First-principles data

With r²SCAN+rVV10, we obtain for cubic AuZn (110) grown on M'-type GdTaO$_{4}$ (010) (remark: this method failed a lab check: work of separation) a work of separation of 0.82 J/m².

Calculations on the Nb (110)–LiNbO$_{3}$ (11$\bar{2}$0) interface with r²SCAN+rVV10 (remark: this method failed its lab check) yield a work of separation of 2.30 J/m², a work of adhesion (at most twice the metal's surface energy) of 2.30 J/m² and a contact angle of 94 degrees.

Calculations on amorphous Hf$_{0.6}$Be$_{0.4}$O$_{1.6}$ on 4H-SiC with r²SCAN with hybrid band edges (remark: a learned potential made the glass) yield a hole barrier of 2.216 eV.

With r²SCAN+rVV10, we obtain for a WSi$_{2}$N$_{4}$/SnSb$_{2}$Te$_{4}$ van der Waals heterostructure a binding energy of 16.45 meV/Å², a spacing of 3.542 Å and an interface dipole of -0.154 eV.

With r²SCAN, we obtain for B in place of Ge or Si at the interface of Ti5Si3(0001) on Si0.5Ge0.5(111) (1.88×10¹⁴ per cm²) (remark: another sort of site lies lower; the contact is strongly strained; the reference site may not be converged; an idealized interface; this method failed its lab check) a segregation energy (from the interior of Si0.5Ge0.5) of -1.33 eV, a segregation energy (from the interior of Ti5Si3) of -2.19 eV and a partition energy (inside Ti5Si3 less inside Si0.5Ge0.5) of 0.86 eV.

Calculations on F interstitial at the TiGe$_{2}$/Ge interface with TiGe$_{2}$(010) ∥ Ge(001) (1.24×10¹⁴ per cm²) with r²SCAN (remark: another sort of site lies lower; the Fermi level reaches a band edge; an idealized interface; this method failed its lab check) yield an electron barrier of 0.35 eV and a hole barrier of 0.00 eV.

With r²SCAN+rVV10, we obtain for the Cu (001)–polar orthorhombic hafnia-type HfO$_{2}$ (100) interface (remark: this method failed a lab check: a work of adhesion's change between two substrates) a work of separation of 1.13 J/m², a work of adhesion (at most twice the metal's surface energy) of 1.13 J/m² and a contact angle of 116 degrees.

Calculations on crystalline Nb$_{3}$TaC$_{4}$ on an amorphous Al$_{2}$O$_{3}$ substrate, with 2 interfacial O atoms per nm² with r²SCAN (remark: a learned potential made the glass) yield a work function of the parted electrode of 5.443 eV and a unrelaxed work of separation of 2.559 J/m².

With r²SCAN+rVV10, we obtain for hexagonal AlN (11$\bar{2}$0) grown on hexagonal Ti (10$\bar{1}$0), which rearranged (remark: this method missed its lab check) a static permittivity of the film along the normal of 7.85.

Calculations on the SrTiO$_{3}$–BaHf$_{0.25}$Ge$_{0.75}$O$_{3}$ heterointerface, strained to NdGaO$_{3}$ (001) with a dielectric-dependent hybrid + SOC yield a hole barrier from the first layer into the second of 0.322 eV, a theoretical first layer's gap of 3.520 eV and a theoretical second layer's gap of 3.938 eV.

Calculations on the KTaO$_{3}$–BiScO$_{3}$ heterointerface, strained to BiScO$_{3}$ (001) with a dielectric-dependent hybrid + SOC yield a hole barrier from the first layer into the second of -0.705 eV, a theoretical first layer's gap of 3.691 eV and a theoretical second layer's gap of 3.488 eV.

Calculations on rhombohedral perovskite LaCuO$_{3}$ (11$\bar{2}$0) grown on rhombohedral LaAlO$_{3}$ (10$\bar{1}$4) with r²SCAN+rVV10 (remark: this method failed a lab check: work of separation) yield a work of separation of 3.21 J/m².

Calculations on the tetragonal InGaP$_{2}$ (100) [zincblende (110)]/orthorhombic InS (010) heterojunction with r²SCAN+rVV10 with HSE06 band edges yield a valence offset (film less substrate) of 0.16 eV and a conduction offset (film less substrate) of 0.06 eV.

With r²SCAN, we obtain for Sn_Si at the ScSi(010)/Si(001) interface (1.69×10¹⁴ per cm²) (remark: an idealized interface; this method failed its lab check) an energy relative to the main interface site (in place of Si, in the interior of Si) of 0.04 eV, an energy relative to the main interface site (in place of Si, in the seventh atomic layer of Si) of 0.04 eV, an energy relative to the main interface site (in place of Si, in the third atomic layer of Si) of 0.04 eV, an energy relative to the main interface site (in place of Si, in the second atomic layer of Si) of 0.05 eV, an energy relative to the main interface site (in place of Si, in the first atomic layer of Si) of 0.00 eV and an energy relative to the main interface site (in place of Si, in the third atomic layer of ScSi) of 0.17 eV.

With r²SCAN+rVV10 with HSE06 band edges, we obtain for D0a Cu$_{3}$Al (100) on top of triclinic HfZrO$_{4}$ (101) [baddeleyite (-101)] (remark: this method failed a lab check: a barrier's change between two metals on one substrate) an electron barrier of 1.51 eV and a hole barrier of 3.86 eV.

With r²SCAN with HSE06 band edges, we obtain for Rh on CdS(10-10) (remark: this method failed a lab check: a barrier's change between two contacts on one III–V crystal; this method failed a lab check: a barrier's change between two nitrides or other such compounds on Si or Ge) an electron barrier of -0.04 eV and a hole barrier of 2.21 eV. Experiment gives Rh on CdS a Schottky barrier for electrons of 1 eV (n-type, in air).

With dielectric-dependent PBE0, we obtain for amorphous Sr$_{0.7}$Nb$_{0.3}$O$_{1.45}$ on GaN (remark: a learned potential made the glass) a theoretical insulator gap of 5.469 eV.

Calculations on body-centered cubic Mo (110) on top of SnSe (010) [Cmcm] with r²SCAN+rVV10 with HSE06 band edges (remark: this method failed a lab check: a barrier's change between two metals on one substrate) yield an electron barrier of 0.45 eV and a hole barrier of 0.04 eV.

With r²SCAN+rVV10 with HSE06 band edges, we obtain for P-4m2 Si3Ge(112) [diamond structure (110)] on P-4m2 CdZnTe2(100) [zincblende (110)] a valence offset (film less substrate) of 0.73 eV and a conduction offset (film less substrate) of 0.02 eV.

With r²SCAN with hybrid band edges, we obtain for amorphous Si$_{0.7}$Zr$_{0.3}$O$_{1.45}$N$_{0.36}$ on WSe$_{2}$ monolayer (remark: a learned potential made the glass; this method failed its lab check) an electron barrier of 1.341 eV and a hole barrier of 3.385 eV.

With r²SCAN, we obtain for N_Ge at the NiGe(101)/Ge(111) interface (0.9×10¹⁴ per cm²) (remark: another sort of site lies lower; an idealized interface; this method failed its lab check) a segregation energy (from the interior of Ge) of -2.11 eV and a segregation energy (from the interior of NiGe) of -1.84 eV.

With r²SCAN+rVV10, we obtain for Cmcm CaPtO3(010) on P63/mmc Zr2N2S(0001) a work of separation of 1.51 J/m², a shortest distance across of 2.11 Å and an interface dipole of 1.57 eV.

Calculations on hexagonal NbN (10$\bar{1}$0) grown on orthorhombic Sc$_{2}$Te$_{3}$ (001) with r²SCAN+rVV10 (remark: this method failed a lab check: work of separation) yield a work of separation of 0.45 J/m².

Calculations on orthorhombic Sr$_{2}$Ge (010) grown on cubic CdTe (111)B with r²SCAN+rVV10 yield a work of separation of 1.27 J/m², a shortest distance across of 2.67 Å and an interface dipole of -2.49 eV.